First-principles data

## amorphous InGaZnO4 of low density (5.53 g/cm³), Zn atom (bonded to 4 O at 1.85 to 2.12 Å), defect-free, quenched sample 4
HSE06 on r²SCAN geometries results
remark: such values missed their lab check; a learned potential made the glass
quadrupole coupling C_Q of ⁶⁷Zn: 29.9 MHz

## amorphous In-Ga-Zn-O (In:Ga:Zn = 5:1:3), Zn atom (bonded to 4 O at 1.86 to 2.32 Å), sample 1, generated by quenching, no defect introduced
HSE06 on r²SCAN geometries results
remark: such values missed their lab check; a learned potential made the glass; the sign means little, as η is near 1
quadrupole coupling C_Q of ⁶⁷Zn: -43.8 MHz

## amorphous In-Ga-Zn-O (In:Ga:Zn = 1:3:6), Zn atom (bonded to 4 O at 1.93 to 2.07 Å), sample 3, generated by quenching, no defect introduced
r²SCAN results
remark: such values missed their lab check; a learned potential made the glass
quadrupole coupling C_Q of ⁶⁷Zn: 16.6 MHz
field-gradient asymmetry η: 0.73

## amorphous In-Zn oxide (In:Zn = 1:3), Zn atom (with a share of the trapped electrons; neighbours O at 1.97, 1.97 and 2.07 Å; nearest metal Zn at 2.52 Å; 2.16 Å from the defect) at interstitial H (charge -1; as a hydroxyl; nearest metals Zn at 2.2 Å, Zn at 2.4 Å, Zn at 2.4 Å, Zn at 2.4 Å and Zn at 2.4 Å)
HSE06 on r²SCAN geometries results
remark: such values missed their lab check; a learned potential made the glass; it may ionize in a larger cell; metals trap two of the electrons, and in HSE06 such forms are almost never as stable as charge +1
quadrupole coupling C_Q of ⁶⁷Zn: 28.0 MHz
field-gradient asymmetry η: 0.19

## amorphous In-Ga-Zn-O (In:Ga:Zn = 1:3:2), Zn atom (bonded to 4 O; 2.24 Å from the defect) at interstitial H (charge +1; as a hydroxyl; nearest metals Zn at 2.2 Å, Zn at 2.4 Å, Ga at 2.4 Å, Zn at 2.5 Å and Zn at 2.5 Å)
r²SCAN results
remark: such values missed their lab check; a learned potential made the glass
quadrupole coupling C_Q of ⁶⁷Zn: 36.1 MHz
field-gradient asymmetry η: 0.30

## amorphous In-Ga-Zn oxide (In:Ga:Zn = 1:1:4), Zn atom (bonded to 4 O at 1.88 to 2.08 Å) (the 2nd highest in coupling of 3 such), defect-free, quenched sample 2
LAK on r²SCAN geometries results
remark: such values missed their lab check; a learned potential made the glass
quadrupole coupling C_Q of ⁶⁷Zn: -20.9 MHz

## amorphous In-Ga-Zn-O (In:Ga:Zn = 1:2:1), Zn atom (bonded to 3 O and 1 H; to 4 O without the defect; 1.71 Å from the defect) at an O vacancy holding two H (charge +2; as one H on metal and a hydroxyl; the missing O was bonded to 1 Ga and 3 Zn; nearest metals Zn at 1.8 Å, Zn at 1.9 Å, Zn at 2.1 Å, Ga at 2.4 Å and In at 3.4 Å)
HSE06 on r²SCAN geometries results
remark: such values missed their lab check; a learned potential made the glass
quadrupole coupling C_Q of ⁶⁷Zn: 27.2 MHz

## amorphous In-Ga-Zn-O (In:Ga:Zn = 1:1:2), Zn atom (bonded to 5 O at 1.99 to 2.18 Å), sample 3, generated by quenching, no defect introduced
LAK on r²SCAN geometries results
remark: such values missed their lab check; a learned potential made the glass
quadrupole coupling C_Q of ⁶⁷Zn: 23.4 MHz